Calculated properties

- Pb5C4Ge (I-4m2): PBEsol formation enthalpy 1.29 eV atom⁻¹
- Pd2SrSiSb (No. 107): MS1 formation enthalpy -0.75 eV atom⁻¹
- ordered In0.25Ga0.75P0.5As0.5 (No. 160): PBEsol formation enthalpy -0.28 eV atom⁻¹
- Ba4Sn2SeS7 (P1): LDA (remark: doubtful: it includes the strain energy of another functional's geometry) formation enthalpy -1.50 eV atom⁻¹